Within DFT-LDA, a monoclinic Bi2InS4Cl(010) slab (C2/m, no. 12) (9.7-Å-thick slab) is found to have a CBM depth below vacuum of 4.43 eV.